When tetragonal PaIr₂BeB [I4mm] is calculated with r2SCAN meta-GGA (remark: the magnetic order is undecided), the lowest energy among non-FM spin configurations, referenced to FM is 0.0 meV per magnetic atom.
We ran Boltzmann equation in PET-OMat, on a structure that the potential relaxed and DFT didn't on hexagonal Sr₃NiC₆ [P6₃/m] (temperature: 300) and found that its orientationally averaged κ_ph at T = 300 K from the BTE with MLIP force constants is 2.23 W m⁻¹ K⁻¹, its phonon thermal conductivity in the direction of highest conductivity at 300 K from Boltzmann transport calculations with an ML potential is 2.82 W m⁻¹ K⁻¹, its lattice thermal conductivity along the least conductive direction at 300 K (BTE, machine-learned potential) is 1.93 W m⁻¹ K⁻¹, its κ_L,max/κ_L,min at 300 K (MLIP, BTE) is 1.46, its orientation-averaged phonon thermal conductivity at 300 K excluding phonon-isotope scattering (BTE with MLIP force constants) is 2.24 W m⁻¹ K⁻¹ and its average phonon linewidth-to-frequency ratio at 300 K from the Boltzmann transport equation with a machine-learned interatomic potential is 7.6 %.
We ran r2SCAN meta-GGA on tetragonal NbMoGe₄ [P4/mmm] and found that its r2SCAN electron-phonon resistivity at 300 K in the lowest-resistivity direction is 17.51 μΩ·cm, its r2SCAN electrical resistivity anisotropy ratio (max/min) is 3.37, its Ziman resistivity ρ_e-ph at T = 77 K (r²SCAN) is 2.78 μΩ·cm, its r2SCAN phonon-limited TCR at 300 K is 0.375 % per K, its r2SCAN Drude scattering time τ at 300 K is 16.5 fs and its unscreened plasma frequency ω_p from the r²SCAN functional is 3.60 eV.
We ran a learned potential, Reuss's bound at 300 K, on a structure that the potential relaxed and DFT didn't on 1T-Li₂NiO₂ and found that its MLIP-predicted bulk modulus (Reuss average) at 300 K is 118.5 GPa.